Simulation summary

[r2SCAN0] MgPb3S2SeTe [I4mm], +0.8% uniaxial strain along [110]: onset energy of strong light absorption (abs. coeff. 10/μm) = 2.821 eV, reflectance at 589 nm = 31.14 %, n(589 nm) = 3.526, optical extinction coefficient at a wavelength of 589 nm = 0.000, n(193 nm) = 1.479, optical extinction coefficient at a wavelength of 193 nm = 2.200
[r²SCAN] Mo10B4AsP [I422], +2% uniaxial strain along [100]: unit-cell edge length c = 11.02 angstrom, crystallographic density D_x = 9.079 g cm⁻³, mean NN distance = 2.296 angstrom, d_min(As–first shell) = 2.594 angstrom, longest As bond length in the first coordination shell = 2.764 angstrom, average transverse strain = -0.655 %
[GGA-PBEsol] BeCdGeO4 [I-4]: minimum optical phonon frequency ω_min at the Γ point (imaginary modes negative) = 105.7 cm-1, average ε_∞ = 3.659, n_avg (long-wavelength limit, mean over directions) = 1.913, extraordinary minus ordinary refractive index = -0.041
[PBEsol+DMFT] CrNi3As2 (chromium nickel arsenide) [Ibam], at the lattice parameters of CrPd3As2: largest lasting magnetic moment of any d shell in the paramagnetic regime = 3.843 Bohr magnetons, largest equal-time local magnetic moment of any d shell = 4.021 Bohr magnetons
[BLYP+U] NaZnF3 (sodium zinc fluoride) [R3c] (remark: doubtful): hole effective mass (harmonic mean over directions) = 1.922 m0
[r²SCAN] intermetallic UNiGa5 [P4/mmm] (remark: not the ground state): density of states within about 0.2 eV of the Fermi energy = 0.549 states/eV per atom, spin polarization around the Fermi energy = 21.94 %
[HSE] CsInBiH (cesium indium bismuth hydride) [P3m1], ε_biax = +2% in the (0001) plane, all other strains zero: median energy of optical excitations = 3.069 eV, total energy per atom referenced to zero strain = 4.724 meV per atom, mean in-plane normal stress in the tension-positive convention = 1.219 GPa
[evGW0@r2SCAN] Al2BInN4 [P3m1]: computed band gap E_g = 2.4 eV